Calculations on an added Mg atom (bonded to 5 O at 2.01 to 2.20 Å; 3.0 Å into the orthorhombic Hf0.5Zr0.5O2 from the electrode's outer plane that the polarization points towards) at Mg on Hf's site (3.0 Å into the orthorhombic Hf0.5Zr0.5O2 from the electrode's outer plane that the polarization points towards) in a stack of orthorhombic Hf0.5Zr0.5O2 between TiN(111) electrodes with 5.6 more O per nm² with PBEsol ΔSCF on r2SCAN geometries (remark: atoms' shifts narrowly missed their lab check; one small model of the interface; the oxide has a head-to-head domain wall; the oxide's binding energies are probably too high) yield a Mg 2p BE (vs. E_F, calibrated to one measured line) of 51.12 eV.